Computed values

Q: What does HSE06 give for Au3Cu7 in C2/m?
A: The near-Fermi-level density of states (DOS, window half-width ≈ 0.2 eV) is 0.221 states/eV per atom.